Simulation summary

Within BEEF-vdW, Ga3Cd (#65) (+1% uniaxial strain along [010]) is found to have a mean atomic volume of 21.0 Å³/atom.
Within DFT-HSE06, Fe4As3PSe4 (#1) (P1 order with 40% unlike pairs) is found to have a mean atomic volume of 15.1 Å³/atom.
Within DFT-PBEsol, Mg2Pb3Se2Te3 (#160) is found to have a mean atomic volume of 28.3 Å³/atom.
Ge2Sn2TeSSe2 (#8) was studied in rev-vdW-DF2, where its mean atomic volume equals 26.1 Å³/atom.